Simulation summary

Calculations on Hf2Ni3Al (P63/mmc, no. 194) with DFT (r2SCAN) yield an orbital-resolved DOS at EF for Hf 5d (eV⁻¹ per Hf atom) of 1.11, an orbital-resolved DOS at EF for Ni 3d (eV⁻¹ per Ni atom) of 0.56 and an orbital-resolved DOS at EF for Al 3p (eV⁻¹ per Al atom) of 0.31.
With DFT (r2SCAN), we obtain for CaRh2Al3 (Cmcm) an orbital-resolved DOS at EF for Ca 3d (eV⁻¹ per Ca atom) of 0.41, an orbital-resolved DOS at EF for Rh 4d (eV⁻¹ per Rh atom) of 0.33 and an orbital-resolved DOS at EF for Al 3p (eV⁻¹ per Al atom) of 0.32.